Calculated properties

SrAu2F12 (P-4m2), electrons by r2SCAN with spin–orbit coupling => maximum power factor divided by relaxation time at room temperature 10 ×10¹⁰ W/(m K² s), maximum power factor divided by relaxation time at 600 K 18 ×10¹⁰ W/(m K² s), maximum power factor divided by relaxation time at 900 K 20 ×10¹⁰ W/(m K² s)